{"compound": "the reaction CCCHCHCC* → CCHCHCC* + C* on Rh(100)", "method": "rev-vdW-DF2", "remark": "not checked against measurements", "surface reaction energy ΔE, each adsorbate in its own cell [eV]": -0.12}
{"compound": "surface reaction HCHO(ads) → HCO(ads) + H(ads) on Mo(110) precovered with 2.3 ethylcyclopentadienyl groups per nm²", "system": "slab cell with a surface area of 1.75 nm²", "method": "optB88-vdW//rev-vdW-DF2", "remark": "not checked against measurements", "surface reaction energy ΔE, each adsorbate in its own cell [eV]": -0.34}
{"compound": "(0001) surface of β-Si3N4 covered with NH2 (6.0 nm⁻²) and NH (6.0 nm⁻²)", "system": "reaction N-H* + N-ZnEt* → (N)2Zn* + C2H6 (later ligand exchange; following N-H* + ZnEt2 → N-ZnEt* + C2H6; the grafted Zn is bonded to one N and one NH2 of the surface), A_cell = 1.50 nm²", "method": "RPBE//r2SCAN+rVV10", "remark": "not checked against measurements; may be largely strain", "E(separated products) − E(initial state) [eV]": 0.03, "ΔE to the adsorbed products (before desorption) [eV]": 0.18, "E_des of the gas-phase product [eV]": -0.15}
{"compound": "the reaction cyclo[CH(SiI3)CHCHCHCH]* → cyclo[CH(SiI2)CHCHCHCH]* + I* on Si-terminated Mo5Si3(110)", "method": "optB88-vdW//rev-vdW-DF2", "remark": "not checked against measurements", "surface reaction energy ΔE, each adsorbate in its own cell [eV]": -1.81}
{"compound": "the reaction WOCl4* + Si* → WOCl3* + SiCl* on Si-terminated tetragonal WSi2(112) precovered with 14.5 Si per nm²", "system": "1.24 nm² cell", "method": "RPBE//rev-vdW-DF2", "remark": "this method puts whole depositions too far uphill; the surface itself rearranges; the layer rearranges into a lower form than its reference; the search may have missed a lower arrangement of the layer", "surface reaction energy ΔE, each adsorbate in its own cell [eV]": -1.31}
{"compound": "breakdown of CH3CCCHCCHCH already adsorbed on Co/Si-terminated CoSi2(110) into CHCHCCHC* and CH3C*", "method": "rev-vdW-DF2", "remark": "not checked against measurements", "surface reaction energy ΔE, each adsorbate in its own cell [eV]": 0.03}
{"compound": "otherwise clean InAs(110)", "system": "reaction In(CH3)2* → InCH3* + CH3* (decomposition of an adsorbed fragment; the group's CH3 moves to a surface In atom that is three or more bonds from its site, and its In atom bonds to a surface In atom that is bonded to its site) at two bonded surface atoms (In-CH3 and As-In(CH3)2), 1.57 nm² cell", "method": "HSE06-D3(BJ)//r2SCAN+rVV10", "remark": "not checked against measurements", "net energy change on reaction, ΔE [eV]": 0.41, "best-site reaction energy to the product, among the sites sampled [eV]": 0.16}
{"compound": "surface reaction Al(CH3)3I* + ZrI3* → Al(CH3)2I* + Zr(CH3)I3* on an Al-terminated (110) slab of D0_23 ZrAl3", "method": "optB88-vdW//rev-vdW-DF2", "remark": "this method puts whole depositions too far uphill; an adsorbate has partly split", "surface reaction energy ΔE, each adsorbate in its own cell [eV]": -0.58}